formula, symmetry, case, theory, remark, result
Cd5HgS3Te3, P3m1, -, DFT (r2SCAN), -, lattice parameter along the a axis 4.401 angstrom; unit-cell edge length c 21.66 angstrom
MgHgZnTe3, Imm2, "(100) slab, 8.9 Å thin film", DFT (PBEsol), -, avg. NN distance rNN 2.683 angstrom; film thickness (nucleus to nucleus) 7.372 angstrom; shortest interatomic distance d_min 2.592 angstrom
ordered Mg0.2Zn0.8O, R3m, "V_Zn× center (site 2 of 4), 30-atom supercell, elemental reference states", DFT (LDA), doubtful: it includes the strain energy of another functional's geometry, E_f 6.51 eV
Li4SeS, P4/mmm, -, DFT (PBE), -, crystallographic density Dx 2.297 g/cc; avg. NN distance rNN 2.515 angstrom; average bond length from S to its 8 closest atoms 2.506 angstrom; average bond length from Se to its 8 closest atoms 2.565 angstrom
ordered In0.5Ga1.5O3, R3, -, DFT (PBEsol), -, excess enthalpy over a mechanical mixture of R-3c In2O3 and R-3c Ga2O3 21.35 meV/atom
ordered TiSi0.75Ge0.25, P2/m, "Al_Si center (site 2 of 3), -1% biaxial strain in the (001) plane (indexed on the ordered cell), 16.7% Al doping", DFT (PBE), -, lattice parameter along the a axis 4.328 angstrom; length of lattice vector b 3.616 angstrom; unit-cell edge length c 7.737 angstrom; mean distance between the dopant and its 12 nearest neighbours 2.791 angstrom; relative variation of the volume per atom 1.089 %
NiSi (nickel monosilicide), -, "(001) surface slab, ≈11 Å thick, Ni → Pd substitution at the outermost Ni sites", DFT (PBE), -, D(E) averaged from about 0.2 eV below to about 0.2 eV above EF 0.336 states/eV per atom
Ag2AlInCl8, P-1, -, HSE06@PBE, -, calculated E_gap 3.44 eV
SnSi4GeC6, Cm, -, PET-OMAD-S (machine-learned potential), -, Hill shear modulus 139.6 GPa; Young's modulus (Voigt–Reuss–Hill average) 336.6 GPa; highest zone-center phonon frequency of the computed cell 855.1 cm⁻¹; excess enthalpy over a mechanical mixture of Cm SnSi5C6 and Cm SnGe5C6 10.69 meV/atom; Poisson's ratio (Hill) 0.205; estimated Vickers hardness (empirical correlation) 21.09 GPa
HfMoSi, Pnma, "(100) slab, 3.5 Å thin film", DFT (PBEsol), -, avg. NN distance rNN 2.543 angstrom; film thickness (nucleus to nucleus) 2.259 angstrom; shortest interatomic distance d_min 2.513 angstrom
C54 titanium disilicide, -, "(001) slab, 10.6 Å thin film", DFT (PBE), doubtful: it includes the strain energy of another functional's geometry, surface energy σ 1.88 J m⁻²
MgGeP2 (magnesium germanium phosphide), I-42d, "(110) slab, 6.2 Å thin film", DFT (PBE), -, ionization energy 5.29 eV
Cd2HF3, Pn-3m, -, DFT (PBE), doubtful: it includes the strain energy of another functional's geometry, excess enthalpy over a mechanical mixture of Fm-3m CdF2 and Fm-3m CdH2 -2.822 meV/atom
ordered In0.5Ga0.5S, Pmn2_1, "(100) slab, 7.5 Å thin film", DFT (PBEsol), -, calculated E_gap 1.37 eV
Ta (tantalum metal), -, "(110) surface slab, ≈14 Å thick, Ta → Au substitution at the outermost Ta sites", DFT (PBE), -, D(E) averaged from about 0.2 eV below to about 0.2 eV above EF 1.021 states/eV per atom
CdPb3Sn2S6, Pm, -, DFT (LDA), doubtful: it includes the strain energy of another functional's geometry, excess enthalpy over a mechanical mixture of P21/m Pb2SnS3 and P21/m Cd2SnS3 17.82 meV/atom
W2MoGe2Si4, Fmm2, "(100) surface, 6.9 Å film", rev-vdW-DF2, doubtful: it includes the strain energy of another functional's geometry, surface energy σ 2.25 J m⁻²
ordered Ge0.5Si0.5O2, P2_1, "V_Si× center, calculated in a cell of 24 atoms", DFT (PBEsol), -, net spin magnetization integrated over the cell 4 μB
HfZr2TiO8, I-4, "substitutional vanadium on the titanium site, 1/4 substitution", HSEsol, doubtful, calculated width of the largest electronic gap close to EF 2.702 eV
ZrVAl6, P4/mmm, "Vac_Zr× center, calculated in a cell of 32 atoms", DFT (PBE), -, D(E) averaged from about 0.4 eV below to about 0.4 eV above EF 0.534 states/eV per atom; spin polarization around the Fermi energy 31.12 %; net spin magnetization integrated over the cell 6.005 μB; maximum spin magnetic moment on a single atom 1.690 μB
Ba3B6SnGeO16, P1, -, DFT (PBEsol), -, formation enthalpy -2.53 eV atom⁻¹
PdTaNbS6, Cm, "Pd_i× center, calculated in a cell of 27 atoms", PBE+D3(BJ), -, D(E) averaged from about 0.4 eV below to about 0.4 eV above EF 0.238 states/eV per atom
GaBAl4N6, Cm, -, DFT (PBE), -, volume 10.0 Å³ per atom
Ge2Si, I-4m2, "Sb_Ge center (next to 4 Si), x_Sb = 25%", DFT (r2SCAN), -, lattice parameter along the a axis 4.079 angstrom; unit-cell edge length c 17.29 angstrom; mean distance between the dopant and its 4 nearest neighbours 2.621 angstrom; relative variation of the volume per atom 10.06 %
Hf4Ti2C3N3, C2/m, "B_C center (next to 2 Hf and 4 Ti), x_B = 16.7%", DFT (PBE), -, D(E) averaged from about 0.4 eV below to about 0.4 eV above EF 0.250 states/eV per atom
TiPtSi2, Pmn2_1, -, PET-OMat-S (machine-learned potential), -, volume 14.5 Å³ per atom
CdSn2O3, C2/m, "N_O center (next to 1 Cd and 3 Sn), 1/18 substitution", r2SCAN+D3(BJ), -, lattice parameter along the a axis 9.883 angstrom; length of lattice vector b 5.476 angstrom; unit-cell edge length c 8.642 angstrom; mean distance between the dopant and its 4 nearest neighbours 2.155 angstrom; relative variation of the volume per atom 1.227 %
InGaO3, R32, "H_i× center, 40-atom supercell, elemental reference states", DFT (r2SCAN), -, E_f 1.64 eV
MoSeTe, P6_3mc, "nanosheet, 4-layer stack", DFT (LDA), doubtful, work function 3.65 eV
Y2AlSi2, Immm, "(100) slab, 12.2 Å thin film", DFT (PBEsol), doubtful: it includes the strain energy of another functional's geometry, surface energy σ 1.64 J m⁻²
ZrSi7C8, P3m1, -, PET-OMat-S (machine-learned potential), -, K0 192 GPa
HfSn3Se8, P2/m, "sheet, 1 layer", PBE+D3(BJ), -, ionization energy 5.79 eV